Computed values

compound & space group & system & theory & electronic density of states near the Fermi level (within about 0.4 eV) [states/eV per atom] \\
\hline
Al$_{5}$Ba$_{5}$P & P$\bar{6}$m2 & neutral barium vacancy (V$_{\mathrm{Ba}}$) (9-fold site), supercell of 44 atoms & DFT (r2SCAN) & 0.301 \\